r²SCAN gives KBi3O4I2 (Cm) a r2SCAN electronic dielectric constant of 5.46. r²SCAN predicts that chalcopyrite silver selenogallate has a r2SCAN electronic dielectric constant of 7.77. Experiment gives AgGaSe2 (I-42d) an electronic permittivity of 6.8 (chalcopyrite). r²SCAN gives CaMgZr2N4 (P2/m) a r2SCAN electronic dielectric constant of 8.13. r²SCAN gives lanthanum orthoniobate (#36) a r2SCAN electronic dielectric constant of 5.01. r²SCAN predicts that F1 Hg1 O2 Se1 (#2) has a r2SCAN electronic dielectric constant of 3.58. r²SCAN gives As1 Cu1 Na2 (#63) a r2SCAN electronic dielectric constant of 9.44. r²SCAN predicts that TlHCl2 (I4/mcm) has a r2SCAN electronic dielectric constant of 3.66. r²SCAN predicts that tricalcium tungstate (#14) has a r2SCAN electronic dielectric constant of 4.04.